Calculated properties

## the reaction NiCp2(g) + 10 NH3(g) → Ni(s) + 10 HCN(g) + 15 H2(g)
optB88-vdW//rev-vdW-DF2 results
remark: this method missed its lab check, putting depositions too far uphill
electronic reaction energy: 18.10 eV
reaction free energy with each gas at 1 bar (200 °C): 5.70 eV
reaction free energy with each gas at 1 bar (300 °C): 3.84 eV
reaction free energy with each gas at 1 bar (400 °C): 1.93 eV

## perovskite SrHfO<sub>3</sub> with 1 La and 1 Li both substituting for Sr per 8 formula units, lowest in energy of the configurations tested, no applied stress, space group Pm, referred to pseudocubic axes a ≤ b ≤ c
r2SCAN+rVV10 results
remark: this method missed its lab check
soft-mode frequency along a: 92 cm-1
soft-mode frequency along b: 238 cm-1
soft-mode frequency along c: 190 cm-1
soft-mode share of the ionic permittivity along a: 0.15
soft-mode share of the ionic permittivity along b: 0.12
soft-mode share of the ionic permittivity along c: 0.12

## monoclinic hafnia, Si–Ca complex (SiHf–CaHf), ground-state structure at each charge state q
r2SCAN results
remark: not checked against measurements
lowest principal value of the elastic dipole (positive if it expands the crystal) (charge -2, Fermi level at the valence band top): -5.6 eV
middle principal value of the elastic dipole (positive if it expands the crystal) (charge -2, Fermi level at the valence band top): 12.9 eV
highest principal value of the elastic dipole (positive if it expands the crystal) (charge -2, Fermi level at the valence band top): 20.9 eV

## H transfer to the surface (SiH<sub>3</sub>Cl* → SiH<sub>2</sub>Cl* + H*) on the Si-terminated TaSi<sub>2</sub>(10-12) slab with a preadsorbed Br layer of 7.9 atoms nm⁻², supercell area of 1.53 nm²
RPBE//rev-vdW-DF2 results
remark: the surface itself rearranges; an adsorbed state may be short-lived; the layer has a lower arrangement that the search missed; may include a further rebuilding of the surface; the reactant is unbound in this method, so this means little
activation barrier from the adsorbed reactant: 1.85 eV

## bare NiSi(010), in the setting Pnma, whose b is the shortest axis, recoil ejection of Si from the surface, kick along the outward normal to the Si atom, which has 4 Si-Ni and 1 Si-Si bonds to the surface and lies 0.01 Å below the highest atom, 1.13 nm² cell at 0 K
RPBE on r2SCAN geometries results
remark: not checked against measurements
frozen-atom removal energy (to take neutral Si far away with every atom frozen): 5.37 eV

## MnCl<sub>2</sub> bulk [R-3m], etch reaction MnCl2(s) + PEt3(g) → MnCl2(PEt3)(g)
RPBE//r2SCAN+rVV10 results
remark: only r2SCAN+rVV10 has a lab check's verdict
overall reaction energy per atom removed: -0.01 eV

## 4H-silicon carbide, P–B complex (PSi–BSi), 4H polytype, charge state 0, point group Cs
PBEsol at r2SCAN's lattice results
remark: the defect has a further local mode, which wasn't calculated
mean distance from P to 4 C neighbours (for the defect's P): 1.827 Å
mean distance from B to 3 C neighbours (for the defect's B): 1.740 Å

## oxygen vacancy with an added fluorine atom near the interface of monoclinic HfO<sub>2</sub>(001) deposited on amorphous SiO<sub>2</sub>, 0.5 Å from interface 2, on the monoclinic HfO<sub>2</sub> side
r2SCAN results
remark: one site in one model; a metastable level in HSE06; the same calculation in HSE06 missed its lab check
transition level above valence band of monoclinic HfO2 (+1/0): 3.20 eV

## monoclinic zirconium dioxide [No. 14], vacancy–Ti complex (VO–TiZr), spin-1 defect with charge 0, at the oxygen site surrounded by 3 zirconium atoms at an average of 2.09 Å, symmetry close to C1
PBEsol on HSE06 geometries results
net spin on all the O atoms: 0.38 electrons
net spin on all the Ti atoms: 1.15 electrons
net spin on all the Zr atoms: 0.47 electrons

## single F adatom on the Pt(111) surface
transition-state theory on PBEsol with r2SCAN+rVV10's prefactor results
remark: the same calculation in r2SCAN+rVV10 missed its lab check on barriers
rate per path of hopping in the easiest direction (25 °C): 1.9e+09 s⁻¹
rate per path of hopping in the easiest direction (100 °C): 8.2e+09 s⁻¹
rate per path of hopping in the easiest direction (250 °C): 4.5e+10 s⁻¹
rate per path of hopping in the easiest direction (400 °C): 1.2e+11 s⁻¹

## polar orthorhombic (Pca21) Hf0.5Zr0.5O2 with Ba on 6.25% of the cation sites and compensating vacancies on 3.12% of the O sites, clamped to the polar phase's (111) plane at 0% biaxial strain, in its own lowest orientation, one quasi-random Hf15Zr15Ba2O62 cell
r2SCAN+rVV10 results
volume per cation site: 34.12 Å³
mean in-plane stress (positive if tensile): -0.2 GPa

## cubic boron phosphide (BP) [No. 216], Sc on B's site at the coherent twin boundary on (111), rotational twin, q = 0, referenced to the corresponding bulk site
HSE06 on r2SCAN geometries (VASP) results
remark: not checked against measurements; a lower structure may be missing
site energy (1.0 Å from the fault's middle towards the anion face, in hexagonal stacking): 0.074 eV
site energy (1.6 Å from the fault's middle towards the cation face, in cubic stacking): -0.167 eV

## borophosphosilicate glass (BPSG) with 3 B and 2 P atoms per 14 Si atoms (Si<sub>28</sub>B<sub>6</sub>P<sub>4</sub>O<sub>75</sub> cell), reaction P-O + H2S → P-SH + H-O of one molecule with one P-O bond, at a representative 1.57 Å P–O bond, attacked P coordinated by 4 O, leaving O by 1 P and 1 Si, P–O–Si angle 123°
r2SCAN+rVV10 results
remark: this method missed its lab check on reaction energies; the glass is a bond-switching model
free energy of reaction (each gas at 1 bar, 25 °C): 1.23 eV
free energy of reaction (each gas at 1 bar, 400 °C): 1.85 eV
free energy of reaction (each gas at 1 bar, 900 °C): 2.63 eV

## luzonite Ga<sub>0.75</sub>Al<sub>0.25</sub>As [No. 215], Al-site Mn (MnAl), ordered phase of the alloy
HSE06 results
remark: not converged with the cell's size; less sure for a partly filled d or f shell; this method missed its lab check
transition level above valence band (0/-1): 0.05 eV
transition level below conduction band (0/-1): 1.63 eV

## hexagonal tantalum mononitride (TaN) [No. 187], free-standing 0.72 nm thick (0001) film, 5 atomic planes, Ta termination on each side, ordered F adsorption on the top surface at 6.7 atoms nm⁻², [1-100] transport at 300 K
PBEsol + non-self-consistent spin-orbit coupling on rescaled r2SCAN geometries results
remark: not checked against measurements; functionals differ widely on its moments
ballistic conductance per width (Fermi level shifted by -0.2 eV): 5.40 G₀/nm
ballistic conductance per width (Fermi level shifted by -0.1 eV): 4.93 G₀/nm
ballistic conductance per width (Fermi level shifted by +0.1 eV): 3.68 G₀/nm
ballistic conductance per width (Fermi level shifted by +0.2 eV): 2.93 G₀/nm

## missing aluminum atom near the interface of Al<sub>0.25</sub>Ga<sub>0.75</sub>N coherently grown on GaN(0001), GaN (000-1) N-face against Al<sub>0.25</sub>Ga<sub>0.75</sub>N, interface 2, 6.1 Å into Al<sub>0.25</sub>Ga<sub>0.75</sub>N, site bonded to 4 N
r2SCAN results
remark: one site in one model; one charge is only metastable; the defect moves or rebonds away from this site; a broken-symmetry spin state; the same calculation in HSE06 missed its lab check
transition level above valence band of GaN (+2/+1): -0.06 eV

## Si(100)-(2×1):Cl with Cl–Si–Si–Cl dimers, surface Si atom (bonded to 3 Si, and to C of the adsorbate; 1.9 Å below the adsorbate-free surface's top heavy atom) beside reacted ZnMe2 (split into CH3ClZn (with Cl from the slab, with no bond to the surface) and CH3 (on Si)), 0.85 nm⁻² coverage
r2SCAN+rVV10 results
remark: other products may be lower
shortest bond length Si-Si: 2.36 Å
longest bond length Si-Si: 2.41 Å
bond length Si-C (to the adsorbate): 1.88 Å

## a-In-Ga-O (In:Ga = 1:5) containing an O_i defect, at the position where it settles into a peroxide moiety at charge 0, one O bridging Ga atoms at 1.97 and 2.01 Å, the other bridging Ga atoms at 1.92 and 2.02 Å
r2SCAN results
remark: a learned potential made the glass; not checked against measurements, and a related check on crystals missed; a single hole may be bound too weakly; one site in one model; includes a lasting rearrangement of the glass; a lower form of another sort isn't counted
effective correlation energy U: -1.19 eV

## polar orthorhombic HfO<sub>2</sub> (space group Pca2_1) with 6.25% of the cations replaced by Y and 3.12% by Mo, at zero stress, single quasirandom Hf<sub>29</sub>Y<sub>2</sub>MoO<sub>64</sub> supercell without domain walls, tensor axes: 1 long axis, 3 along P (P = 0 in fluorite)
r2SCAN+rVV10 results
remark: not checked against measurements
elastic constant C11: 377 GPa
elastic constant C22: 397 GPa
elastic constant C33: 389 GPa
elastic constant C23: 129 GPa
elastic constant C13: 112 GPa
elastic constant C12: 144 GPa

## thermal ALD of CuAl2 on Al-terminated θ-CuAl2(001) from Cu(hfac)(cod), then AlH3(N(CH3)3), doses: 10 Pa for 2 s then 100 Pa for 10 s, with 5 s purges, cod: 1,5-cyclooctadiene, hfac: hexafluoroacetylacetonate
a mean-field microkinetic model on optB88-vdW//rev-vdW-DF2 (worse than guessing on published processes) results
remark: this model missed its lab check; the precursor already loosens a ligand as it lands; the model has no sink for the precursor's carbon, so any that stays limits growth; some by-products' volatility is assumed; saturation is unsure, as dense layers rebuild the surface; the cycles deposit an excess of the co-reactant's metal, with solid Al2O3 favoured; the co-reactant alone keeps depositing its own metal
net Al growth per cycle (200 °C): 160000 atoms/nm²
net Cu growth per cycle (200 °C): 0.00 atoms/nm²
net Al growth per cycle (300 °C): 1.4e+06 atoms/nm²
net Cu growth per cycle (300 °C): 0.0077 atoms/nm²

## silanol-terminated alpha-cristobalite SiO<sub>2</sub> (101) surface, 4.9 OH nm⁻², all single silanols, etch step (*O)SiF3 + HF(g) + H2O(g) → *OH + H2O(g) + SiF4(g) (HF breaking the last Si-O back bond, with H2O as the proton's relay; once the site has reacted with 2 HF), 1.63 nm² supercell
ωB97M-V//r2SCAN+rVV10 with a CCSD(T) cluster correction results
remark: not checked against measurements
co-adsorption energy of both molecules before reaction (negative if bound): -1.13 eV
reaction energy (from the separated reactants to the separated products): -0.06 eV
reaction energy (from the separated reactants to the adsorbed products, before desorption): -0.97 eV
desorption energy of both gaseous products: 0.92 eV

## Nb4N3 [I4/mmm], Cl migration by the interstitial mechanism, on the way Cl takes a site of N and pushes that atom out, in the slowest direction, within the (001) plane
PBEsol + harmonic transition-state theory on rescaled r2SCAN geometries and vibrations results
remark: not checked against measurements; the small cell strains the saddle, raising its energy; a lower path may have been missed; most of the impurity would be trapped at vacancies, so a measured diffusivity would be lower
log10 of the diffusivity in m²/s (100 °C): -58.6
log10 of the diffusivity in m²/s (400 °C): -35.1
log10 of the diffusivity in m²/s (800 °C): -24.2
activation energy of diffusion (Arrhenius slope at 400 °C): 3.90 eV
log10 of the diffusion prefactor D0 in m²/s (400 °C): -5.8

## cubic Y2O3 [Ia-3], vacancy of O next to interstitial H, charge +1, atom: O with 4 Y at 2.18 to 2.35 Å, 4.6 Å from the defect
HSE06 ΔSCF on r2SCAN geometries results
remark: such values missed their lab check; the H fills the vacancy
core-level O 1s binding-energy shift (relative to the perfect crystal): 0.44 eV

## amorphous SiOCN containing 11 atomic percent hydrogen (modeled as Si<sub>40</sub>O<sub>40</sub>N<sub>18</sub>C<sub>10</sub>H<sub>14</sub>), reaction Si-N + HBr → Si-Br + H-N of one molecule with one Si-N bond, at one 1.75 Å Si–N bond chosen for both a low-energy transition state and a low-energy product, with the attacked Si bonded to 2 O and 2 N and the leaving N bonded to 3 Si at 125° and 126° to the bond
PBE0-D3(BJ) on r2SCAN+rVV10 geometries results
remark: the glass is a bond-switching model; the highest of 2 saddles
calculated gap of the cell at Γ (at the transition state): 5.80 eV

## Ru on the Cu site at the CSL interface between Al-terminated θ-CuAl<sub>2</sub>(001) and Ta-terminated TaN(0001) in the WC structure, most energetically favourable site, 1 impurity atom per 1.08 nm², cell matching 3:15, misorientation 15°, strain on TaN 0.1%/-3.7%
r2SCAN results
remark: an idealized interface, with no sites tried inside the TaN
shortest Ru-Al distance from the solute: 2.46 Å
shortest Ru-Cu distance from the solute: 2.65 Å
Bader charge of the Ru solute: -3.23 e
Voronoi volume of the Ru solute: 13.4 Å³

## bare Si0.5Ge0.5(100), with buckled dimers (p(2×2)), C atom (in C4H10AlO; bonded to 3 H and C; one of 2 alike) of reacted AlMe2(OiPr) (split into C4H10AlO (on Ge and Si) and CH3 (on Si)), coverage 0.82 per nm²
HSE06 ΔSCF on r2SCAN+rVV10 geometries results
remark: its lab check passed, but had no case like this; one random arrangement of the alloy; other products may be lower
core-level C 1s binding energy (from the vacuum level of the adsorbate-free surface, calibrated to one measured line): 290.33 eV

## amorphous multicomponent oxide with In, Ga and Zn cations in a mole ratio of 3:2:1, In atom (bonded to 5 O; 2.74 Å from the defect) at interstitial H (charge -1; as a hydroxyl; nearest metals Zn at 2.4 Å, Zn at 2.6 Å, Ga at 2.7 Å, In at 2.7 Å and In at 3.0 Å)
LAK on r2SCAN geometries results
remark: such values missed their lab check, which had only other elements; a learned potential made the glass; metals trap two of the electrons, and in HSE06 such forms are almost never as stable as charge +1; includes a lasting rearrangement of the glass; the sign means little, as η is near 1
quadrupole coupling C_Q of ¹¹⁵In: -112 MHz

## H<sub>2</sub>PO<sub>4</sub>⁻-induced splitting of the Si–N bond of the water-solvated silicon nitride cluster Si(NH<sub>2</sub>)<sub>2</sub>F-NHSiH<sub>3</sub>, 3 added explicit waters, c(etchant) = 1 mol/L, along the associative path
ωB97M-V/C-PCM//B3LYP-D4 results
remark: this method missed its lab check; probably overstates the barrier, as another protonated group would leave first; rough, as its top isn't a saddle; B3LYP-D4 and ωB97M-V disagree, so the saddle may be misplaced; ωB97M-V's Si-N barriers are far below those from measured etch rates
Gibbs energy barrier at 25 °C (largest rise from the reactants or any minimum reached first, even off the path): 66.6 kJ/mol
log10 of the Eyring rate per bond in s⁻¹ (25 °C, 1 mol/L of etchant): 1.1

## zincblende ZnS with 16.7% Mg cation substitution, fully relaxed Zn<sub>40</sub>Mg<sub>8</sub>S<sub>48</sub> supercell, one special quasi-random structure
HSE06 on r2SCAN+rVV10 geometries results
remark: not checked against measurements
highest filled level relative to the wurtzite phase's (aligned at the anions): -0.01 eV
lowest empty level relative to the wurtzite phase's (aligned at the anions): -0.07 eV

## polar o-HfO<sub>2</sub> with 12.5% of the cations replaced by Gd and 3.12% of the O sites left vacant as compensation, (111) film, -2% biaxial strain, one Hf<sub>28</sub>Gd<sub>4</sub>O<sub>62</sub> SQS
r2SCAN+rVV10 results
mean polar displacement of the anions from their fluorite sites: 0.243 Å

## 2H-tungsten diselenide, W-site Re (ReW), total spin moment of 0 μB in the +1 charge state and 1 μB in the 0 charge state
HSE06 results
remark: probably too deep
transition level above valence band (+1/0): 1.07 eV
transition level below conduction band (+1/0): 0.36 eV

## interstitial O in the subsurface of Co/Si-terminated CoSi<sub>2</sub>(110), 1.2 O nm⁻², minimum-energy site for 2.15 Å ≤ depth ≤ 4.3 Å
rev-vdW-DF2 results
largest displacement of a host atom: 0.55 Å
strain energy of the host lattice: 1.75 eV